{"compound": "amorphous In-Ga oxide (In:Ga = 1:2)", "system": "O atom (bonded to 3 Ga; 2.61 Å from the defect) at interstitial H (charge +1; as a hydroxyl; nearest metals Ga at 2.5 Å, Ga at 2.7 Å, Ga at 2.7 Å, In at 2.7 Å and Ga at 3.3 Å)", "method": "LAK on r2SCAN geometries", "remark": "such values missed their lab check; a learned potential made the glass", "C_Q(¹⁷O) [MHz]": 4.35}
{"compound": "amorphous multicomponent oxide with In, Ga and Zn cations in a mole ratio of 3:2:1", "system": "O atom (bonded to 2 In, 1 Ga and 1 Zn at 1.89 to 2.21 Å), defect-free, quenched sample 7", "method": "HSE06 on r2SCAN geometries", "remark": "such values missed their lab check; a learned potential made the glass", "C_Q(¹⁷O) [MHz]": -1.99}